Computed values

Within DFT (PBEsol), Ba₂OS (112̄0) (R3̄m, rhombohedral) (6.2 Å thick film) is found to have an average nearest-neighbour interatomic distance of 2.696 Å, a separation of the film's two opposite outermost atomic planes of 4.709 Å and a closest atom–atom distance of 2.478 Å.
NbW₂Si₆ (001) (C2/m, monoclinic) (18.1 Å thick film) was studied in DFT-LDA, where its DOS within ~0.2 eV of EF equals 0.385 states/eV per atom.
Hf₃S₃Te₂Se (C2/m, monoclinic) was studied in PET-OMAD-S (machine-learned potential) (remark: doubtful: it includes the strain energy of another functional's geometry), where its mixing enthalpy with respect to P3̄m1 HfSSe and P3̄m1 HfSTe equals 0.863 meV/atom.
Within PET-OMat-S (machine-learned potential), an As-on-Te substitution (As_Te) in Pb₃S₂Te (P3̄m1, trigonal) (sublattice concentration 1/4) is found to have a substitution energy of 1.23 eV.
Nb substituting for Cr in Cr3Si (Pm-3n) (16.7% Nb) was studied in SCAN, where its DOS within ~0.4 eV of EF equals 0.624 states/eV per atom.
Within DFT-LDA, FeSi-type MnSi (001) (6.8 Å thick film) is found to have an E_vac − EF of 4.33 eV.
A neutral Li-site vacancy (V_Li) (site 1 of 2) in Li₂TaSbO₆ (R3, rhombohedral) (calculated in a cell of 40 atoms) was studied in DFT-LDA, where its average nearest-neighbor outward relaxation at the defect site equals 0.112 Å and its maximum displacement of a host atom from its unrelaxed position equals 0.116 Å.
H₂CuSO₅ (P1̄, triclinic) was studied in r²SCAN+rVV10, where its theoretical energy band gap equals 1.42 eV.